TS1 (GeH$_{2}$(OH)-SnH$_{3}$ + HF, Ge–Sn cleavage, GeSn cluster model, aq.), 3 further explicit waters, etchant at 1 mol/L, associative path; at this point: Ge-F forms and 4 H transfers; ωB97M-V/SMD//B3LYP-D4; Ge-Sn WBO (bond to leaving group) 0.94; intrinsic atomic orbital partial charge on the central germanium atom 0.61 e; net atomic charge of the leaving Sn from IAO population analysis 0.52 e; bond order (Wiberg) of the nascent Ge–F bond 0.26